Crystal, Space group, Case, Theory, Remark, Density of states within about 0.4 eV of the Fermi level [states/eV per atom]
intermetallic NbMo8, No. 139, "neutral C interstitial (C_i), supercell of 27 atoms", HLE17, -, 0.762
GdFeO3-type LaTiO3, -, -, HISS, -, 0.278
magnesium zirconium nitride (MgZr3N), No. 221, -, PBEsol, -, 0.558
lanthanum platinum aluminum silicide (La2PtAl6Si4), No. 166, "Ga replacing Si (Ga_Si) (site 1 of 2), 1/16 substitution", r²SCAN, -, 0.255
Sn2Si6C7Ge, R3m, "neutral Sn vacancy (site 1 of 2), 48-atom cell", PBEsol, -, 0.169
L12 NbRh3, -, "Ca replacing Nb (Ca_Nb), doped with 12.5% calcium", HSE06, -, 0.416
intermetallic HfZrPd4In2, No. 187, -, r2SCAN+SOC, -, 0.545
Ti2Sn, P63/mmc, "erbium at the tin position, 25% Er", MVS, "doubtful: the cells may be in different spin or electronic states, so their differences needn't come from the stated change", 0.794
intermetallic LaYGa2, No. 123, "Cd replacing Ga (Cd_Ga), 1/16 substitution", SOGGA, -, 0.588
Ti12Zn11CoN4, R-3m, -, HSE06, -, 0.532
tin germanide (SnGe13), No. 1, "neutral Ge interstitial (Ge_i), supercell of 28 atoms", r²SCAN, -, 0.148
intermetallic Ag4Zn3, No. 65, -, OFR2, -, 0.335